When the reaction EtCpH* → (EtCp)* + H* on Co/Si-terminated CoSi2(110) (EtCpH: 1-ethylcyclopentadiene) is calculated with harmonic transition-state theory on RPBE//rev-vdW-DF2, the log10 of the reverse rate constant in s⁻¹ at 300 °C, per site at unit coverages is 3.5 and the log10 of the reactive uptake coefficient per gas-surface collision at T = 300 °C is -14.6. When Ru diffusing by the vacancy mechanism in MoP (P6̄m2) (substitutional on the Mo site, paired with V_Mo) is calculated with optB86b-vdW on r²SCAN geometries (remark: not checked against measurements; a structure wasn't relaxed in its final electronic state), the E_b(solute–vacancy), with E_b > 0 for attraction is 0.18 eV. When the reaction Y* + 3 F* + 2 SiCl4(g) → Y vacancy + YFCl2(g) + 2 SiFCl3(g) at a top Y atom (originally bonded to 8 F) on (010) surface of YF₃ (surface unit cell of 1.66 nm²) is calculated with r²SCAN+rVV10 (remark: this method missed its lab check on which materials etch), the overall ΔE per removed atom is 5.52 eV. We ran HSE06 on r²SCAN geometries on a Zn atom (bonded to 4 O; 3.18 Å from the defect) at an O vacancy holding one H (charge -1; as H on metal; the missing O was bonded to 1 In, 1 Ga and 1 Zn; nearest metals Zn at 1.5 Å, Ga at 1.6 Å, In at 2.4 Å, Ga at 3.1 Å and Zn at 3.3 Å) in amorphous In-Ga-Zn-O (In:Ga:Zn = 1:3:2) (remark: such values missed their lab check; a learned potential made the glass; the structure isn't a minimum in HSE06; metals trap two of the electrons, and in HSE06 such forms are almost never as stable as charge +1) and found that its ⁶⁷Zn quadrupolar coupling constant C_Q is 20.4 MHz. We ran rev-vdW-DF2 on Zn(hfac) adsorbed on Ru(0001) (hfac: hexafluoroacetylacetonate) (remark: some starts fell apart, so it may be short-lived) and found that its shortest interfacial Zn–Ru bond, adsorbate Zn to surface Ru is 2.51 Å, its shortest interfacial O–Ru bond, adsorbate O to surface Ru is 2.12 Å, its shortest interfacial C–Ru bond, adsorbate C to surface Ru is 2.18 Å, its max. Zn-O bond length (adsorbate) is 2.14 Å, its max. O-C bond length (adsorbate) is 1.40 Å and its maximum C–C bond distance in the adsorbate is 1.53 Å. We ran r²SCAN on HSE06 geometries on a defect pair of Mg on the Al site and the H interstitial (Mg_Al–Hᵢ) in corundum (Al₂O₃) (charge -1, spin 1/2, about C3 symmetry, nucleus: Mg with 1 H at 1.90 Å and 6 O at 1.99 to 2.07 Å, part of the defect, 1.9 Å from the atom with the most spin) (remark: this charge is never the stable one; the isotropic part lacks core polarization) and found that its A_iso(²⁵Mg) is 2.12 MHz and its ²⁵Mg axial hyperfine parameter b (A∥ = a + 2b) is -1.00 MHz. We ran r2SCAN on an O atom (bonded to 1 In and 2 Ga; 3.62 Å from the defect) at interstitial H (charge +1; as a hydroxyl; nearest metals Ga at 2.4 Å, Zn at 2.6 Å, Ga at 2.6 Å, Ga at 3.1 Å and Zn at 3.1 Å) in InGaZnO₄ with an amorphous structure (remark: such values missed their lab check; a learned potential made the glass) and found that its ¹⁷O quadrupolar coupling constant C_Q is 4.16 MHz and its EFG asymmetry parameter η is 0.49. We ran transition-state theory on r²SCAN+rVV10 on the reaction [C4H9O3P]H* + RuCp2 → [C4H9O3P]Ru(C5H5)* + CpH (RuCp2 = bis(cyclopentadienyl)ruthenium) at a full inhibitor layer of butylphosphonic acid (bound by BuPO3H2 → PC4H10O3* + ½ H2; 5.6 per nm²) on bare TiN(100) (1.78 nm² cell, gas at 10 Pa) (remark: not checked against measurements; from a constrained structure, not a true saddle; its electronic state is in doubt; the final products' energy is unknown; with estimated vibrations) and found that its log10 of the net rate per site in s⁻¹ at 150 °C, ignoring competing reactions is -101.7, its log10 of the net rate per site in s⁻¹ at 250 °C, ignoring competing reactions is -82.2 and its log10 of the net rate per site in s⁻¹ at 350 °C, ignoring competing reactions is -68.9. When Li on the Ca site (Li_Ca) in CaF₂ (Fm3̄m) is calculated with r²SCAN with HSE06 band edges (remark: the carriers may be the host's own; a charge may not be stable; the host's gap may be too narrow; the carriers probably lie mostly on the host's atoms; this method missed its lab check), the ε(+1/0) − E_v is 0.51 eV and the E_c − ε(+1/0) is 8.94 eV. When the reaction O-H* + Hf(NMe2)4 → O-Hf(NMe2)3* + HNMe2 (first ligand exchange) on hydroxylated m-ZrO₂(1̄11) with 4.5 bridging OH groups per nm² (surface cell area 1.33 nm²) is calculated with ωB97M-V//r²SCAN+rVV10 (remark: r2SCAN+rVV10 missed its lab check on barriers), the activation energy with respect to the adsorbed reactant is 0.41 eV, the TS energy vs. separated reactants is -2.85 eV, the energy barrier of the reverse surface reaction, from adsorbed products is 0.84 eV and the max(E_j − E_i) over all states i and later states j of the reaction path, including the desorbed state is 0.68 eV. When the gas-phase reaction Hf(MeCp)(NMe2)3 → Hf(MeCp)(NMe2)2 + NMe2 is calculated with a collision-limit estimate on r²SCAN-D4//PBE0-D3(BJ) (remark: not checked against measurements), the log10 of the upper-bound first-order rate constant (s⁻¹) in the high-pressure limit at 200 °C is -18.2, the log10 of the upper-bound first-order rate constant (s⁻¹) in the high-pressure limit at 300 °C is -11.6 and the log10 of the upper-bound first-order rate constant (s⁻¹) in the high-pressure limit at 400 °C is -6.9. When Si-N bond scission by aqueous H₃PO₄ in Si(NHSiH₃)F₂-NHSiH₃ (a model cluster for Si3N4) (3 additional explicit water molecules, 1 M etchant, associative mechanism) is calculated with ωB97M-V/SMD//B3LYP-D4 (remark: this method missed its lab check; ωB97M-V's Si-N barriers are far below those from measured etch rates), the maximum Gibbs energy rise from the reactants or any minimum to a later transition state at 25 °C is 35.4 kJ/mol, the log10 of the Eyring rate constant per bond (s⁻¹) at 25 °C and 1 M etchant is 6.6 and the log10 of the dilute-limit bimolecular TST rate constant per bond in M⁻¹ s⁻¹ at 25 °C is 6.6. We ran PBE0-D3(BJ)/SMD//B3LYP-D4 with no outer waters and a literature proton hydration energy on the aqueous half-reaction [Fe(CN)(H2O)5]²⁺ + e⁻ ⇌ [Fe(CN)(H2O)5]⁺ (ligand, in any protonation state: cyanide) (remark: the same calculation in ωB97M-V/SMD missed its lab check; the method's mean absolute error on like measurements is 0.38 V) and found that its standard reduction potential vs. SHE is 1.47 V. When the reaction CCHCH(C)O* → CCHO* + CHC* on Ir(211) is calculated with harmonic transition-state theory on optB88-vdW//rev-vdW-DF2 (remark: the same calculation in rev-vdW-DF2 missed its lab check on barriers), the log10 of the rate constant of the forward reaction in s⁻¹ at 200 °C is 7.6, the log10 of the rate constant of the forward reaction in s⁻¹ at 300 °C is 8.7, the log10 of the rate constant of the forward reaction in s⁻¹ at 400 °C is 9.5 and the log10 of the reverse rate constant in s⁻¹ at 300 °C, per site at unit coverages is -1.5. When a cell of 16 MgO formula units in the NaCl structure with 1 Be substituting for Mg ((111) film at +2% biaxial strain, space group Cm, pseudocubic axes a ≤ b ≤ c) is calculated with LDA (remark: the same calculation in PBEsol on the r2SCAN+rVV10 structure missed its lab check), the aa component of the electronic dielectric tensor is 3.16, the electronic dielectric constant ε_∞ along b is 3.17 and the high-frequency dielectric constant along c is 3.17. When the reaction OH* + PhSH → SPh* + H2O (PhSH = benzenethiol) on methylated amorphous SiO₂ with 2.8 Si-CH₃/nm² and 1.4 OH/nm² (model of SiOCH) (1.45 nm² supercell, gas pressure 10 Pa) is calculated with transition-state theory on optB88-vdW//r²SCAN+rVV10 (remark: r2SCAN+rVV10 missed its lab check on sticking probabilities; one patch of a glass that a learned potential made; the slab may have a lower form), the log10 of the net rate per site in s⁻¹ at 150 °C, ignoring competing reactions is -12.3, the log10 of the net rate per site in s⁻¹ at 250 °C, ignoring competing reactions is -10.2, the log10 of the net rate per site in s⁻¹ at 350 °C, ignoring competing reactions is -8.7 and the log10 of the net rate per site in s⁻¹ at 450 °C, ignoring competing reactions is -7.6. When an O atom (bonded to 3 In; 3.25 Å from the defect) at an O vacancy holding one H (charge -1; as H on metal; the missing O was bonded to 3 In; nearest metals In at 1.9 Å, In at 2.0 Å, In at 2.4 Å, In at 2.7 Å and Zn at 4.0 Å) in amorphous In-Zn-O with In:Zn = 5:1 is calculated with r2SCAN (remark: not checked against measurements; a learned potential made the glass; the structure isn't a minimum in HSE06; it may ionize in a larger cell; metals trap two of the electrons, and in HSE06 such forms are almost never as stable as charge +1; without the cell's charged background, about 0.2 eV higher per unit of positive charge; with the core hole its sign may differ), the initial-state chemical shift of the O 1s binding energy from its mean in the defect-free film is -0.45 eV and the initial-state O 1s core-level shift (CLS) from the same atom's binding energy in the pristine structure is 0.05 eV. We ran r²SCAN-D4//ωB97X-D3(BJ) on the gas-phase dissociative electron attachment e⁻ + GeMe2(OMe) → GeMe(OMe) + CH3⁻ (remark: not checked against measurements) and found that its 0 K thermochemical threshold energy is 1.64 eV. When an In atom (bonded to 6 O at 2.08 to 2.27 Å) in In₂O₃ with an amorphous structure (no defects, quench #2) is calculated with r2SCAN (remark: such values missed their lab check, which had only other elements; a learned potential made the glass), the ¹¹⁵In quadrupolar coupling constant C_Q is 204 MHz and the EFG asymmetry parameter η is 0.69. When a C atom (in C6H5S; bonded to H and 2 C) of reacted PhSH (split into C6H5S (on Co) and H (on Co)) on pristine Co(0001) (surface coverage 1.19 nm⁻²) is calculated with r²SCAN ΔSCF on r²SCAN+rVV10 geometries (remark: not checked against measurements; other products may be lower), the core-level C 1s binding-energy shift (relative to C bonded to H and 2 C in gaseous PhSH, 1.39 and 1.39 Å from its heavy neighbours, after adding the adsorbate-free surface's work function) is -0.42 eV, the initial-state part of the C 1s shift (relative to C bonded to H and 2 C in gaseous PhSH, 1.39 and 1.39 Å from its heavy neighbours, after adding the adsorbate-free surface's work function) is 2.36 eV and the final-state (screening) part of the C 1s shift (relative to C bonded to H and 2 C in gaseous PhSH, 1.39 and 1.39 Å from its heavy neighbours, after adding the adsorbate-free surface's work function) is -2.78 eV. When [Ni(C₂H₃N₃)₂(H₂O)₄]²⁺ dissolved in water (octahedral, triplet, ligand bound by 2 ring N, protonated at ring N ×2; ligand, in any protonation state: 1,2,4-triazole) is calculated with B3LYP-D4/C-PCM with no outer waters, the max. harmonic vib. freq. is 3825 cm^-1. When a defect pair of the H interstitial and the H interstitial (Hᵢ–Hᵢ) in ordered Hf₀.₅Zr₀.₅O₂ (Pc) (polar orthorhombic phase, Hf and Zr in alternate (001) planes, charge -1, spin 1/2, about C1 symmetry, nucleus: O with 1 H at 2.13 Å, 2 Hf at 2.13 to 2.20 Å and 2 Zr at 2.13 to 2.33 Å, 4.6 Å from the atom with the most spin) is calculated with r²SCAN on HSE06 geometries (remark: this charge is never the stable one), the ¹⁷O quadrupolar coupling constant C_Q is -1.07 MHz and the spin density integrated over the atom's Voronoi cell is 0.037 electrons. We ran HSE06-D3//r²SCAN+rVV10 on C₂H₄ on the 2×1 Si(100) surface, each dimer half NH₂- and half H-terminated, with the NH₂ ends all on one side of the row (non-dissociative adsorption, θ = 0.85 nm⁻²) (remark: not checked against measurements; at best metastable, as a reacted form is lower in r2SCAN+rVV10) and found that its energy of adsorption, negative when adsorption is favorable is -0.23 eV. We ran scalar-relativistic MP2 on an isolated neutral Rh–Tl atom pair (lowest electronic state found, unrestricted calculation) (remark: unlike r2SCAN's) and found that its number of excess majority-spin electrons at a distance of 1 Å is 0.00, its number of excess majority-spin electrons at a distance of 1.1 Å is 4 and its number of excess majority-spin electrons at a distance of 1.2 Å is 0.00.